{"compound": "ZrTiAg", "system": "thin (101)-oriented layer, roughly 10 Å in thickness, outermost Ag sites occupied by Li", "method": "HSE06", "theoretical bandgap [eV]": 0.00}
{"compound": "tetragonal Ba5Ga", "space_group": "P4/mmm, No. 123", "method": "PET-MAD-S 1.6 (machine-learned potential)", "remark": "without LO-TO splitting", "top zone-centre optical mode [cm^-1]": 106}
{"compound": "Mo12Rh3Pb", "space_group": "Fm-3", "method": "r2SCAN", "volume [Å^3/atom]": 15.7}
{"compound": "cubic ordered NaBr0.25I0.75", "space_group": "Pm-3m, No. 221", "method": "r2SCAN", "unit-cell edge length a [Å]": 6.340}
{"compound": "orthorhombic CSi3", "space_group": "Pmmn, No. 59", "method": "BEEF-vdW", "average DOS within approximately ±0.4 eV of the Fermi level [states/eV per atom]": 0.070}
{"compound": "orthorhombic Sr2Cu3O5", "space_group": "Cmmm, No. 65", "system": "silver incorporated on the copper sublattice (site 1 of 2), 1-in-12 replacement", "method": "r2SCAN", "average DOS within approximately ±0.4 eV of the Fermi level [states/eV per atom]": 0.243}
{"compound": "Pb2CdS3", "space_group": "Imm2", "system": "(100) surface, 6.3 Å film", "method": "rev-vdW-DF2", "remark": "doubtful: it includes the strain energy of another functional's geometry", "E_surf [J/m^2]": 0.71}
{"compound": "triclinic In4AlAs3Sb2", "space_group": "P1, No. 1", "system": "lead incorporated on the indium sublattice (site 2 of 4), 1-in-12 replacement", "method": "LDA", "remark": "doubtful: it includes the strain energy of another functional's geometry", "substitutional energy [eV]": 1.06}
{"compound": "monoclinic Ca3Cu4Si2", "space_group": "C2/m, No. 12", "system": "(010) slab, 6.0 Å thick film", "method": "SG4", "remark": "doubtful: it includes the strain energy of another functional's geometry", "E_surf [J/m^2]": 1.24}
{"compound": "orthorhombic Cs4AuBr3", "space_group": "Cmmm, No. 65", "method": "vdW-DF2", "volume [Å^3/atom]": 49.5}
{"compound": "hexagonal VNbCSn", "space_group": "P-6m2, No. 187", "system": "(11-20) slab, 6.3 Å thick film", "method": "HSE12", "E_vac − EF [eV]": 3.97}
{"compound": "cubic Pt3In8Ga", "space_group": "Pm-3m, No. 221", "system": "aluminum incorporated on the platinum sublattice, 1-in-6 replacement", "method": "PBEsol", "average DOS within approximately ±0.4 eV of the Fermi level [states/eV per atom]": 0.333}
{"compound": "hexagonal La3Pd2CuAl3", "space_group": "P-62m, No. 189", "system": "(10-10) slab, 18.8 Å thick film", "method": "PBEsol", "E_vac − EF [eV]": 2.65}
{"compound": "V5W4", "space_group": "P-3m1", "system": "Nb substituting for W (next to 8 V), 1 in 16", "method": "r2SCAN", "average DOS within approximately ±0.4 eV of the Fermi level [states/eV per atom]": 1.001}
{"compound": "SmOF", "space_group": "Pnma", "system": "(001) surface, 3.4 Å film", "method": "HSE12", "conduction band minimum below the vacuum level [eV]": 2.32}
{"compound": "InGa5Al2N8", "space_group": "P-4m2", "system": "neutral Al interstitial, 32-atom cell, from the pure elements", "method": "PBEsol", "defect formation energy [eV]": 5.59}